Calculated properties

the study of a defect (r2SCAN, against HSE06's band edges) predicts that a Pd dopant on an Al site in monoclinic aluminum niobate has a defect's formation energy in mid-gap, under the growth that favours it of 1.48 eV.

r2SCAN predicts that Ca2Pt7AlAs3 (space group I-4m2) has a shear modulus of 45 GPa and a Young's modulus of 122 GPa.